DFT results

r²SCAN + a Boltzmann-Landauer line model gives a polycrystalline CsCl-type RuAl line with an insulating liner 1 nm thick (depth-to-width ratio 2, at 295 K, specularity p = 0, grain length equal to conductor width) (remark: not checked against measurements; some of the line model's inputs missed their lab checks; the comparison may favor copper; the grain boundaries' resistance may not be converged; a grain boundary is taken without spin, though a magnetic state lies lower; another form of a grain boundary would change it) a R/R_Cu for a Cu reference with 1 nm liner at 10 nm trench width of 3.15, a R/R_Cu for a Cu reference with 1 nm liner at 20 nm trench width of 3.25 and a R/R_Cu for a Cu reference with 1 nm liner at 50 nm trench width of 3.53.